Calculated properties

Calculations on the (211) surface of Mn3CoSi [P213] with r2SCAN meta-GGA yield a surface energy σ of 2.03 J/m2.

Calculations on the (01-12) surface of MnCo2Al4 [R-3m] with r2SCAN meta-GGA yield a surface energy σ of 2.03 J/m2.